Simulation summary

DFT-r2SCAN predicts that RhAgTe4 (P21/c, monoclinic) has a magnetic moment per atom of 0.00 μ_B/atom.

r²SCANh predicts that RaZr6O13 (P-1) has a magnetic moment per atom of 0.00 μ_B/atom.

DFT-r2SCAN predicts that ordered Mg0.8Cd0.2Se (P3m1, trigonal) has a magnetic moment per atom of 0.00 μ_B/atom.

DFT-r2SCAN gives Pd5B (P21/c, monoclinic) a magnetic moment per atom of 0.00 μ_B/atom.

DFT-r2SCAN predicts that Ti3HfN (Pmn21, orthorhombic) has a magnetic moment per atom of 0.00 μ_B/atom.

DFT-r2SCAN gives MgNi4Al3 (R-3m) a magnetic moment per atom of 0.00 μ_B/atom.

DFT-r2SCAN predicts that Ta3NbW (I4mm) has a magnetic moment per atom of 0.00 μ_B/atom.

r²SCAN+U+rVV10 gives Ni2TeO3Cl2 (P21/m, monoclinic) a magnetic moment per atom of 0.00 μ_B/atom.

r²SCAN+rVV10 predicts that LaAu2Bi (P63/mmc) has a magnetic moment per atom of 0.00 μ_B/atom.

r²SCAN+U predicts that MnGeO4 (I41md) has a magnetic moment per atom of 0.00 μ_B/atom.

DFT-r2SCAN predicts that Hf2Y2N3 (C2/m, monoclinic) has a magnetic moment per atom of 0.00 μ_B/atom.

DFT-r2SCAN gives ScLiGe2O6 (P21/c, monoclinic) a magnetic moment per atom of 0.00 μ_B/atom.